Q: What does transition-state theory on HSE06-D3(BJ)//r2SCAN+rVV10 give for the etch step (*O)2Si(OH)2 + HF(g) → (*O)SiF(OH)2 + *OH (HF breaking the Si-O back bond) on amorphous SiO2 surface with 4.1 OH nm⁻² (at one SiO₄ unit with initial-state Si–O distances of 1.60, 1.63, 1.64 and 1.64 Å, lateral cell area 1.45 nm²) (remark: r2SCAN+rVV10 missed its lab check on barriers; one patch of a glass that a learned potential made; one site of one small amorphous model; the surface is metastable, as it has a lower form)?
A: The log10 of the rate constant (s⁻¹) from the adsorbed state at 25 °C is -9.2, the log10 of the rate constant (s⁻¹) from the adsorbed state at 250 °C is 0.1 and the log10 of the rate constant (s⁻¹) from the adsorbed state at 600 °C is 5.1.